Calculations on InBiO4 (Cmmm, orthorhombic) with r²SCAN yield a longest O bond length in the first coordination shell of 2.181 Å.

Calculations on silica (SiO2) (C2221, orthorhombic) (uniaxial strain ∥ [001]: +3%) with r²SCAN yield a longest O bond length in the first coordination shell of 1.613 Å and a ⟨ε⊥⟩ of 0.057 %.